FeScC₂ (Amm2) | MACE-MPA-0 (machine-learned potential) | heat of formation -0.33 eV atom⁻¹
LaZrPt2Ge2 (P-3m1) | vdW-DF2 | heat of formation -0.91 eV atom⁻¹
FeB-type HfSi | DFT-HSE06 (remark: doubtful: it includes the strain energy of another functional's geometry) | heat of formation -0.89 eV atom⁻¹ [expt.: formation enthalpy = -34 kcal/mol (298 K, listed as formation energy)]
ordered Sn₀.₁Ge₀.₃Si₀.₆ (Imm2) | DFT-PBEsol | heat of formation 0.05 eV atom⁻¹
CuPbSbTe₃ (P2₁/m) | MACE-MPA-0 (machine-learned potential) | heat of formation -0.20 eV atom⁻¹
NiAg₉Ta₂ (I4/mmm), ordered I4/mmm structure with 67% unlike-atom pairs | MACE-MPA-0 (machine-learned potential) | heat of formation 0.46 eV atom⁻¹
Hf₂ZrSiC₄ (R3m) | DFT-PBEsol | heat of formation -0.50 eV atom⁻¹
Cu₂AuLa (Amm2) | DFT-r2SCAN | heat of formation -0.41 eV atom⁻¹
AuK₂Cs₃Sb₂ (R-3m) | DFT-r2SCAN | heat of formation -0.63 eV atom⁻¹
Rb2TiH5 (P4/mmm) | DFT-PBEsol | heat of formation -0.13 eV atom⁻¹
HgPb₃Se₂Te₂ (R-3m) | DFT-PBEsol | heat of formation -0.32 eV atom⁻¹
MgHf5 (P-62m) | OFR2 | heat of formation 0.07 eV atom⁻¹
ZnYSbO (P4/nmm) | mBEEF (remark: doubtful: it includes the strain energy of another functional's geometry) | heat of formation -1.85 eV atom⁻¹
SnVTi₂ (Cmcm) | DFT-PBEsol | heat of formation -0.28 eV atom⁻¹
HgCu₂GeSe₂Te₂ (C2) | DFT-r2SCAN | heat of formation -0.22 eV atom⁻¹
Ga₇As₆Sb (R3m) | BEEF-vdW | heat of formation -0.31 eV atom⁻¹
RuAgP (F-43m) | RPA@r²SCAN | heat of formation 0.17 eV atom⁻¹
NbAlF₈ (Amm2) | DFT-PBEsol | heat of formation -3.17 eV atom⁻¹
LaO2 (P42/mnm) | PBEsol+D3(BJ) (remark: doubtful: it includes the strain energy of another functional's geometry) | heat of formation -2.54 eV atom⁻¹
Ir₂Ti (Cmcm) | DFT-r2SCAN | heat of formation -0.63 eV atom⁻¹
Ga₃AgZr₂ (R-3m) | WC (remark: doubtful: it includes the strain energy of another functional's geometry) | heat of formation -0.46 eV atom⁻¹
Nb4MnRu (Pmma) | DFT-PBEsol | heat of formation -0.13 eV atom⁻¹
AlSn₂MgCa (I-4m2) | optB88-vdW | heat of formation -0.32 eV atom⁻¹
Sn₃MoS₂Se₆ (P3m1) | rev-vdW-DF2 | heat of formation -0.34 eV atom⁻¹
Ga₄B₃P₇ (R3) | DFT-PBEsol | heat of formation -0.28 eV atom⁻¹
Ga₄Ti₃ (Immm) | DFT-PBEsol | heat of formation -0.44 eV atom⁻¹
Mo₂TaSi₂C₅ (P3m1) | MS2 (remark: doubtful: it includes the strain energy of another functional's geometry) | heat of formation 0.36 eV atom⁻¹
Co₂TaB (P2₁/c) | DFT-PBEsol | heat of formation -0.56 eV atom⁻¹
CaRbSbBr₆ (P-31m) | DFT-r2SCAN | heat of formation -1.59 eV atom⁻¹
Hf₂Sr₃Se₇ (I4/mmm) | PET-OMat-S (machine-learned potential) | heat of formation -1.55 eV atom⁻¹
InSr (P6₃/mmc) | DFT-HSE06 | heat of formation -0.33 eV atom⁻¹
GaZnAg₂Pd₄ (P4/mmm) | optB86b-vdW | heat of formation -0.41 eV atom⁻¹